First-principles data

hydroxyl-covered anatase TiO2(001) with a terminal OH density of 4.7 × 10¹⁴ cm⁻², C atom (bonded to 3 H and C) of intact adsorbed butanal, coverage 0.78 × 10¹⁴ cm⁻² by r²SCAN ΔSCF on r²SCAN+rVV10 geometries (remark: the real surface's full reconstruction is left out; at best metastable, as a reacted form is lower; a bond of the surface opens) -> C 1s BE (vs. E_vac of the adsorbate-free surface, one-point calibration to experiment) 290.51 eV
bare wurtzite ZnO(10-10), C atom (in C2H3O2; bonded to 3 H and C) of reacted acetic acid (split into C2H3O2 (on Zn) and H (on O)), coverage 0.75 per nm² by r²SCAN ΔSCF on r²SCAN+rVV10 geometries (remark: other products may be lower) -> C 1s BE (vs. E_vac of the adsorbate-free surface, one-point calibration to experiment) 290.39 eV
Ge(100)-(2×1) with two H atoms per dimer, one at each end, C atom (in C9H17N2Zr; bonded to 3 H and N; one of 4 alike) of the adsorbed product of the step Ge-H* + ZrCp(NMe2)3 → Ge-Zr(C5H5)(NMe2)2* + HNMe2, coverage 0.78 × 10¹⁴ cm⁻² by PBEsol ΔSCF on r²SCAN+rVV10 geometries (remark: its lab check passed, but had no case like this; the product may have lower forms) -> C 1s BE (vs. E_vac of the adsorbate-free surface, one-point calibration to experiment) 290.44 eV
clean (010) surface of β-Ga2O3, C atom (bonded to O and Mo; one of 5 alike) of intact adsorbed Mo(CO)6, coverage 0.73 × 10¹⁴ cm⁻² by r²SCAN ΔSCF on r²SCAN+rVV10 geometries (remark: its lab check passed, but had no case like this; the surface is metastable, as it has a lower form; less sure, as electrons probably drifted into a level that the hole pulls down) -> C 1s BE (vs. E_vac of the adsorbate-free surface, one-point calibration to experiment) 293.39 eV
pristine am-Al2O3 surface, C atom (bonded to 3 H, and to Al of the surface) of intact adsorbed GaMe3, coverage 0.90 × 10¹⁴ cm⁻² by HSE06 ΔSCF on r²SCAN+rVV10 geometries (remark: its lab check passed, but had no case like this; one small patch, and a learned potential made the glass; partly dissociated, with a bond stretched by over 18%; at best metastable, as a reacted form is lower) -> C 1s BE (vs. E_vac of the adsorbate-free surface, one-point calibration to experiment) 289.75 eV
(111)-oriented TiN with one NH on every N site of the next growth layer, C atom (bonded to O, and to N of the surface) of intact adsorbed CO, coverage 1.08 × 10¹⁴ cm⁻² by RPBE ΔSCF on r²SCAN+rVV10 geometries (remark: its lab check passed, but had no case like this; an idealized termination; a bond of the surface opens) -> BE(C 1s) relative to the Fermi edge with single-line experimental calibration 287.62 eV
fluorinated m-HfO2(001) with 7.6 bridging F/nm², C atom (bonded to 3 F and C; C-F 1.31 to 1.42 Å, C-C 1.55 Å) of intact adsorbed hexafluoroacetylacetone (enol), coverage 0.95 × 10¹⁴ cm⁻² by r²SCAN ΔSCF on r²SCAN+rVV10 geometries (remark: its lab check passed, but had no case like this; one of several forms of this termination; the surface is metastable, as it has a lower form; at best metastable, as a reacted form is lower) -> C 1s BE (vs. E_vac of the adsorbate-free surface, one-point calibration to experiment) 298.45 eV
bare Pd(111), C atom (bonded to 3 H and O) of intact adsorbed MeOH, coverage 0.95 per nm² by r²SCAN ΔSCF on r²SCAN+rVV10 geometries -> BE(C 1s) relative to the Fermi edge with single-line experimental calibration 285.91 eV
hydroxylated (-111) face of monoclinic-phase ZrO2 bearing 4.5 bridging OH groups per square nanometer, C atom (bonded to H and 2 N) of intact adsorbed imidazole, coverage 0.75 × 10¹⁴ cm⁻² by PBEsol ΔSCF on r²SCAN+rVV10 geometries (remark: its lab check passed, but had no case like this) -> C 1s BE (vs. E_vac of the adsorbate-free surface, one-point calibration to experiment) 291.50 eV
bare θ-TaN(0001), ending in Ta, C atom (in C4H12NSi; bonded to 3 H and Si) of reacted SiMe2(NMe2)2 (split into C4H12NSi (on Ta) and C2H6N (on Ta)), coverage 1.12 × 10¹⁴ cm⁻² by RPBE ΔSCF on r²SCAN+rVV10 geometries (remark: its lab check passed, but had no case like this; the surface is metastable, as it has a lower form; other products may be lower; the hole is probably overscreened in this small cell) -> BE(C 1s) relative to the Fermi edge with single-line experimental calibration 284.43 eV
α-cristobalite SiO2(101) surface with 4.9 single silanol groups per nm², C atom (in a molecule with no bond to the surface; bonded to 3 H and C; one of 3 alike) of intact adsorbed PEt3, coverage 0.61 × 10¹⁴ cm⁻² by HSE06 ΔSCF on r²SCAN+rVV10 geometries (remark: its lab check passed, but had no case like this) -> C 1s BE (vs. E_vac of the adsorbate-free surface, one-point calibration to experiment) 290.32 eV
clean Si(111) 2×2, adatom/rest-atom reconstructed, C atom (in C5H7O2; bonded to 3 H and C; one of 2 alike) of reacted acetylacetone (enol) (split into C5H7O2 (on Si) and H (on Si)), coverage 0.65 × 10¹⁴ cm⁻² by PBEsol ΔSCF on r²SCAN+rVV10 geometries (remark: the real surface's full reconstruction is left out; other products may be lower; less sure, as electrons probably drifted into a level that the hole pulls down) -> C 1s BE (vs. E_vac of the adsorbate-free surface, one-point calibration to experiment) 290.09 eV
clean h-La2O3(0001) surface, C atom (in C2H5S; bonded to 2 H, C and S) of reacted EtSH (split into C2H5S (on La) and H (on O)), coverage 0.83 × 10¹⁴ cm⁻² by r²SCAN ΔSCF on r²SCAN+rVV10 geometries (remark: its lab check passed, but had no case like this; other products may be lower; a little less sure, as it converged slowly) -> C 1s BE (vs. E_vac of the adsorbate-free surface, one-point calibration to experiment) 289.50 eV
pristine iridium (111) substrate, C atom (in C5H7O2; bonded to H and 2 C, and to Ir of the surface) of the adsorbed product of the step Cu(acac)2 → Cu(acac)* + acac*, coverage 0.98 × 10¹⁴ cm⁻² by RPBE ΔSCF on r²SCAN+rVV10 geometries (remark: its lab check passed, but had no case like this; the product may have lower forms) -> BE(C 1s) relative to the Fermi edge with single-line experimental calibration 284.20 eV
pristine cobalt (0001) substrate, C atom (bonded to 2 O and C) of intact adsorbed EtCOOH, coverage 1.19 × 10¹⁴ cm⁻² by RPBE ΔSCF on r²SCAN+rVV10 geometries (remark: its lab check passed, but had no case like this) -> BE(C 1s) relative to the Fermi edge with single-line experimental calibration 287.26 eV
clean In2O3(111) (bixbyite, space group Ia-3), C atom (bonded to 2 H, N and C; C-N 1.46 Å, C-C 1.53 Å; one of 3 alike) of intact adsorbed Hf(NEtMe)4, coverage 0.56 × 10¹⁴ cm⁻² by HSE06 ΔSCF on r²SCAN+rVV10 geometries (remark: its lab check passed, but had no case like this) -> C 1s BE (vs. E_vac of the adsorbate-free surface, one-point calibration to experiment) 290.83 eV
β-Si3N4(0001) with 6.0 NH2 and 6.0 NH per nm², C atom (in C4H12N2Si; bonded to 2 H and N) of the adsorbed product of the step N-SiH(NMe2)2* + H → N-SiH(NMe2)(NMeCH2)* + H2 (earlier: SiH(NMe2)3 binds at N-H and loses NMe2 as HNMe2), coverage 0.67 per nm² by PBEsol ΔSCF on r²SCAN+rVV10 geometries (remark: its lab check passed, but had no case like this; the product may have lower forms; less sure, as electrons probably drifted into a level that the hole pulls down; about the mean of a spin-split line) -> C 1s BE (vs. E_vac of the adsorbate-free surface, one-point calibration to experiment) 288.67 eV
clean (100) surface of MgO, C atom (bonded to 3 H and C; one of 4 alike) of intact adsorbed Hf(NEtMe)4, coverage 0.71 × 10¹⁴ cm⁻² by PBEsol ΔSCF on r²SCAN+rVV10 geometries (remark: its lab check passed, but had no case like this) -> C 1s BE (vs. E_vac of the adsorbate-free surface, one-point calibration to experiment) 289.26 eV
pristine copper (111) substrate, C atom (in C11H10Co2O5; bonded to H, C and 2 Co) of the adsorbed product of the step CCTBA → CO* + C11H10Co2O5* (CCTBA dissociates at its Co-C bond), coverage 1.14 × 10¹⁴ cm⁻² by RPBE ΔSCF on r²SCAN+rVV10 geometries (remark: its lab check passed, but had no case like this; the product may have lower forms) -> BE(C 1s) relative to the Fermi edge with single-line experimental calibration 283.81 eV
clean (110) surface of InP, C atom (in C2H5Zn; bonded to 3 H and C) of the adsorbed product of the step ZnEt2 → ZnEt* + Et*, coverage 0.68 × 10¹⁴ cm⁻² by r²SCAN ΔSCF on r²SCAN+rVV10 geometries (remark: its lab check passed, but had no case like this; the product may have lower forms) -> C 1s BE (vs. E_vac of the adsorbate-free surface, one-point calibration to experiment) 289.64 eV
Ru(0001)-(2×2) with 0.25 ML of O in hcp sites, C atom (bonded to 3 H and C; one of 6 alike) of intact adsorbed 2,2,6,6-tetramethyl-3,5-heptanedione (enol), coverage 0.57 × 10¹⁴ cm⁻² by r²SCAN ΔSCF on r²SCAN+rVV10 geometries (remark: its lab check passed, but had no case like this) -> BE(C 1s) relative to the Fermi edge with single-line experimental calibration 284.85 eV
pristine aluminum (111) substrate, C atom (in C6H7; bonded to H and 2 C, and to Al of the surface; one of 4 alike) of reacted Pt(MeCp)Me3 (split into C3H9Pt (on Al) and C6H7 (on Al)), coverage 0.91 × 10¹⁴ cm⁻² by PBEsol ΔSCF on r²SCAN+rVV10 geometries (remark: its lab check passed, but had no case like this; other products may be lower) -> BE(C 1s) relative to the Fermi edge with single-line experimental calibration 284.94 eV
(2×1)-reconstructed Si0.5Ge0.5(100) with each dimer atom capped by a single Cl, C atom (in CH3; bonded to 3 H, and to Ge of the surface) of reacted AlMe2(OiPr) (split into C4H10AlClO (with Cl from the slab, with no bond to the surface) and CH3 (on Ge)), coverage 0.82 × 10¹⁴ cm⁻² by PBEsol ΔSCF on r²SCAN+rVV10 geometries (remark: its lab check passed, but had no case like this; one random arrangement of the alloy; other products may be lower) -> C 1s BE (vs. E_vac of the adsorbate-free surface, one-point calibration to experiment) 289.46 eV
pristine molybdenum (110) substrate, C atom (bonded to H and 2 C, and to Mo of the surface; C-C 1.44 to 1.45 Å, C-surface Mo 2.61 Å) of intact adsorbed NiCp2, coverage 0.89 × 10¹⁴ cm⁻² by r²SCAN ΔSCF on r²SCAN+rVV10 geometries (remark: its lab check passed, but had no case like this; partly dissociated, with a bond stretched by over 18%; at best metastable, as a reacted form is lower) -> BE(C 1s) relative to the Fermi edge with single-line experimental calibration 284.45 eV
bare GaAs(110), C atom (in C6H14N; bonded to H, N and 2 C; one of 2 alike) of the adsorbed product of the step SiH3(NiPr2) → SiH3* + NiPr2*, coverage 0.74 per nm² by HSE06 ΔSCF on r²SCAN+rVV10 geometries (remark: its lab check passed, but had no case like this; the product may have lower forms) -> C 1s BE (vs. E_vac of the adsorbate-free surface, one-point calibration to experiment) 289.78 eV